First-principles data

transition-state theory on rev-vdW-DF2//r2SCAN+rVV10 run on clean Ru(0001), reaction Hf(NMe2)4 → Hf(NMe2)3* + NMe2* (Hf(NMe2)4 = tetrakis(dimethylamido)hafnium) at a full inhibitor layer of diethyl sulfide (bound by Et2S → C2H5S* + C2H5*; 2.5 per nm²), less one molecule per cell,, 1.57 nm² periodic slab, gas held at 10 Pa (remark: not checked against measurements; the inhibitors move aside, over an unknown barrier; the product can fall back, so it assumes a further step that takes 1 s; the top may be a constrained point on the way into the layer; with estimated vibrations) finished: log10 of the net turnover frequency in s⁻¹ at 150 °C, neglecting competing reactions = -10.9, log10 of the net turnover frequency in s⁻¹ at 250 °C, neglecting competing reactions = -12.7, log10 of the net turnover frequency in s⁻¹ at 350 °C, neglecting competing reactions = -13.8
transition-state theory on rev-vdW-DF2//r2SCAN+rVV10 run on methylated amorphous SiO2 (a model of SiOCH), with 2.8 Si-CH3 and 1.4 OH per nm², reaction CHO2* + H2 → HCOOH + H* at a full inhibitor layer of HCOOH (bound by HCOOH + OH* → CHO2* + H2O; 1.4 per nm²), 1.45 nm² cell, gas at 10 Pa (remark: r2SCAN+rVV10 missed its lab check on layers' densities and losses; one patch of a glass that a learned potential made; the loss may only thin the layer; the slab may have a lower form) finished: log10 of the net turnover frequency in s⁻¹ at 150 °C, neglecting competing reactions = -18.9, log10 of the net turnover frequency in s⁻¹ at 250 °C, neglecting competing reactions = -14.9, log10 of the net turnover frequency in s⁻¹ at 350 °C, neglecting competing reactions = -12.2, log10 of the net turnover frequency in s⁻¹ at 450 °C, neglecting competing reactions = -10.2
transition-state theory on ωB97M-V//r2SCAN+rVV10 run on a-WO3 with 4.1 OH/nm² (W native oxide model), reaction [C4H12NSi]H* + MoO2Cl2 → [C4H12NSi]MoO2Cl* + HCl at a full inhibitor layer of bis(dimethylamino)dimethylsilane (bound by SiMe2(NMe2)2 + 2 H* → SiC4H13N* + C2H7N; 2.0 per nm²), 1.46 nm² periodic slab, gas held at 10 Pa (remark: not checked against measurements; a product has no bond to the surface, and might desorb; from a constrained structure, not a true saddle; one patch of a glass that a learned potential made; other bonds change too; the reference layer relaxed to a lower form; with estimated vibrations) finished: log10 of the net turnover frequency in s⁻¹ at 250 °C, neglecting competing reactions = -2.4, log10 of the net turnover frequency in s⁻¹ at 400 °C, neglecting competing reactions = -2.0, log10 of the net turnover frequency in s⁻¹ at 550 °C, neglecting competing reactions = -1.7
transition-state theory on r2SCAN+rVV10 run on clean W(110), reaction MoO2Cl2 → MoO2Cl* + Cl* at a full inhibitor layer of butanal (bound by butanal → C4H7O* + ½ H2; 4.0 per nm²), less one molecule per cell,, 1.48 nm² periodic slab, gas held at 10 Pa (remark: not checked against measurements; an unconfirmed saddle; the product can fall back, so it assumes a further step that takes 1 s; with estimated vibrations) finished: log10 of the net turnover frequency in s⁻¹ at 250 °C, neglecting competing reactions = -0.3, log10 of the net turnover frequency in s⁻¹ at 400 °C, neglecting competing reactions = -0.2, log10 of the net turnover frequency in s⁻¹ at 550 °C, neglecting competing reactions = -0.2
transition-state theory on r2SCAN+rVV10 run on clean Cu(100), reaction Hf(NEtMe)4 → C12H31HfN4* + H* (by C-H scission; Hf(NEtMe)4 = tetrakis(ethylmethylamido)hafnium), 1.01 nm² periodic slab, gas held at 10 Pa (remark: this method missed its lab check on sticking probabilities; assumes that the H is carried off; crowded by its periodic images; with estimated vibrations) finished: log10 of the net turnover frequency in s⁻¹ at 150 °C, neglecting competing reactions = 1.4, log10 of the net turnover frequency in s⁻¹ at 250 °C, neglecting competing reactions = 3.4, log10 of the net turnover frequency in s⁻¹ at 350 °C, neglecting competing reactions = 3.5, log10 of the net turnover frequency in s⁻¹ at 450 °C, neglecting competing reactions = 2.3
transition-state theory on r2SCAN+rVV10 run on amorphous Si3N4 with 4.3 NH2 and 4.3 NH per nm², reaction [C2H3O2]* + RuCp2 → C5H5* + [C2H3O2]Ru(C5H5) (RuCp2 = bis(cyclopentadienyl)ruthenium) at a full inhibitor layer of acetic acid (bound by AcOH + NH2* → C2H3O2* + NH3; 4.3 per nm²), less one molecule per cell,, 1.16 nm² cell, gas at 10 Pa (remark: not checked against measurements; from a constrained structure, not a true saddle; its edge-sharing tetrahedra may be unusually reactive; one patch of a glass that a learned potential made; the final products' energy is unknown; the slab has a lower form; with estimated vibrations) finished: log10 of the net turnover frequency in s⁻¹ at 150 °C, neglecting competing reactions = -48.8, log10 of the net turnover frequency in s⁻¹ at 250 °C, neglecting competing reactions = -39.6, log10 of the net turnover frequency in s⁻¹ at 350 °C, neglecting competing reactions = -33.3
transition-state theory on HSE06-D3(BJ)//r2SCAN+rVV10 run on amorphous HfO2 film surface with an areal OH density of 6.7/nm², reaction O-H* + HfCp(NMe2)3 → O-Hf(C5H5)(NMe2)2* + HNMe2 (HfCp(NMe2)3 = (cyclopentadienyl)tris(dimethylamido)hafnium) at a full inhibitor layer of hexafluoroacetylacetone (enol) (bound by Hhfac + OH* → C5HO2F6* + H2O; 2.5 per nm²), less one molecule per cell,, 1.19 nm² periodic slab, gas held at 10 Pa (remark: not checked against measurements; from a constrained structure, not a true saddle; one patch of a glass that a learned potential made; the reference layer relaxed to a lower form; with estimated vibrations) finished: log10 of the net turnover frequency in s⁻¹ at 150 °C, neglecting competing reactions = -9.1, log10 of the net turnover frequency in s⁻¹ at 250 °C, neglecting competing reactions = -8.7, log10 of the net turnover frequency in s⁻¹ at 350 °C, neglecting competing reactions = -8.5
transition-state theory on r2SCAN+rVV10 run on amorphous Al2O3 film surface with an areal OH density of 7.2/nm², reaction Ta(NMe2)5 → Ta(NMe2)4* + NMe2* (Ta(NMe2)5 = pentakis(dimethylamido)tantalum), 1.11 nm² periodic slab, gas held at 10 Pa (remark: this method missed its lab check on sticking probabilities; a higher saddle may lie on the way; a lower path may exist; crowded by its periodic images; includes a rearrangement of the surface; one patch of a glass that a learned potential made; other bonds change too; the slab has a lower form; with estimated vibrations) finished: log10 of the net turnover frequency in s⁻¹ at 150 °C, neglecting competing reactions = -19.2, log10 of the net turnover frequency in s⁻¹ at 250 °C, neglecting competing reactions = -15.9, log10 of the net turnover frequency in s⁻¹ at 350 °C, neglecting competing reactions = -13.8, log10 of the net turnover frequency in s⁻¹ at 450 °C, neglecting competing reactions = -12.3
transition-state theory on rev-vdW-DF2//r2SCAN+rVV10 run on (NH2 + H)/Si(100)-(2×1) (1 NH2 and 1 H per dimer, all NH2 on the same side of the row), reaction N-H* + SiMe3(NMe2) → N-SiMe3* + HNMe2 (SiMe3(NMe2) = (dimethylamino)trimethylsilane), 1.18 nm² periodic slab, gas held at 10 Pa (remark: this method missed its lab check on sticking probabilities) finished: log10 of the net turnover frequency in s⁻¹ at 150 °C, neglecting competing reactions = -11.7, log10 of the net turnover frequency in s⁻¹ at 250 °C, neglecting competing reactions = -10.0, log10 of the net turnover frequency in s⁻¹ at 350 °C, neglecting competing reactions = -8.8, log10 of the net turnover frequency in s⁻¹ at 450 °C, neglecting competing reactions = -7.9
transition-state theory on r2SCAN+rVV10 run on bare Mo(110), reaction Ru(tmm)(CO)3 → Ru(tmm)(CO)2* + CO* (Ru(tmm)(CO)3 = tricarbonyl(trimethylenemethane)ruthenium) at a full inhibitor layer of trimethoxy(propyl)silane (bound by Si(nPr)(OMe)3 → SiC5H13O2* + CH2O* + ½ H2; 2.0 per nm²), less one molecule per cell,, 1.54 nm² cell, gas at 10 Pa (remark: not checked against measurements; the inhibitors move aside, over an unknown barrier; the product can fall back, so it assumes a further step that takes 1 s; with estimated vibrations) finished: log10 of the net turnover frequency in s⁻¹ at 150 °C, neglecting competing reactions = -8.6, log10 of the net turnover frequency in s⁻¹ at 250 °C, neglecting competing reactions = -6.9, log10 of the net turnover frequency in s⁻¹ at 350 °C, neglecting competing reactions = -5.8
transition-state theory on HSE06-D3(BJ)//r2SCAN+rVV10 run on AlN(0001) surface terminated by NH2 on three quarters of the top Al and by NH3 on the remaining quarter, reaction N-H* + Ru(cymene)(chd) → N-Ru(cymene)(chd·H)* (Ru(cymene)(chd) = (1,3-cyclohexadiene)(p-cymene)ruthenium), 1.00 nm² periodic slab, gas held at 10 Pa (remark: r2SCAN+rVV10 missed its lab check on sticking probabilities; a higher saddle may lie on the way; a lower path may exist; crowded by its periodic images; includes a surface proton's move; the polar slab has an unscreened field; the product can fall back, so it assumes a further step that takes 1 s) finished: log10 of the net turnover frequency in s⁻¹ at 150 °C, neglecting competing reactions = -22.6, log10 of the net turnover frequency in s⁻¹ at 250 °C, neglecting competing reactions = -21.3, log10 of the net turnover frequency in s⁻¹ at 350 °C, neglecting competing reactions = -20.3, log10 of the net turnover frequency in s⁻¹ at 450 °C, neglecting competing reactions = -19.7
transition-state theory on r2SCAN+rVV10 run on Cu2O(100) with 5.6 bridging OH per nm² (a model of copper's native oxide), carrying the product of O-H* + RuO4 → O-RuO3(OH)*, reaction RuO3(OH)* + H2 → RuHO2(OH)2*, 1.43 nm² periodic slab, gas held at 10 Pa (remark: not checked against measurements; a spin crossing wasn't calculated; its electronic state is in doubt; the precursor's own reaction is doubtful; the product can fall back, so it assumes a further step that takes 1 s; with estimated vibrations) finished: log10 of the net turnover frequency in s⁻¹ at 150 °C, neglecting competing reactions = -12.2, log10 of the net turnover frequency in s⁻¹ at 250 °C, neglecting competing reactions = -9.5, log10 of the net turnover frequency in s⁻¹ at 350 °C, neglecting competing reactions = -9.1, log10 of the net turnover frequency in s⁻¹ at 450 °C, neglecting competing reactions = -9.1